Simulation summary

Compound	Space group	System	Method	Computed band gap [eV]
trigonal ScGe2SbS5	P3m1, trigonal	-	r2SCAN	0.85
Ca3PbF8	P4/mmm	+3.6% shear strain between [110] and [001]	PBE	4.72